Computed values

The F–Li complex (F<sub>N</sub>–Li<sub>Ga</sub>) in gallium nitride (charge +1, spin 1/2, about Cs symmetry, nucleus: N with 3 Ga at 1.94 to 1.95 Å and 1 Li at 2.37 Å, with the most spin) was studied in DD-PBE0 on HSE06 geometries, where its isotropic ¹⁴N hyperfine coupling a equals 24.5 MHz, its axial ¹⁴N hyperfine coupling b (A∥ = a + 2b) equals 34.1 MHz, its quadrupole coupling eQVzz/h of ¹⁴N equals 4.03 MHz and its net spin on the atom (in its Voronoi cell) equals 0.730 electrons.
Hg on Al's site in wurtzite AlN (P63mc) (charge 0, spin 1/2, about C3v symmetry, nucleus: N with 3 Al at 1.89 Å and 1 Hg at 2.27 Å, with the most spin) was studied in DD-PBE0 on HSE06 geometries, where its isotropic ¹⁴N hyperfine coupling a equals 15.6 MHz, its axial ¹⁴N hyperfine coupling b (A∥ = a + 2b) equals 26.7 MHz, its quadrupole coupling eQVzz/h of ¹⁴N equals 5.33 MHz and its net spin on the atom (in its Voronoi cell) equals 0.539 electrons.
The O–vacancy complex (O<sub>N</sub>–V<sub>B</sub>) in c-boron nitride (charge 0, spin 1, about C3v symmetry, nucleus: N with 4 B at 1.56 to 1.58 Å, 2.46 Å from the atom with the most spin, mean of 6 alike) was studied in PBEsol on HSE06 geometries, where its isotropic ¹⁴N hyperfine coupling a equals 2.68 MHz, its axial ¹⁴N hyperfine coupling b (A∥ = a + 2b) equals 1.22 MHz, its quadrupole coupling eQVzz/h of ¹⁴N equals 0.21 MHz and its net spin on the atom (in its Voronoi cell) equals 0.039 electrons.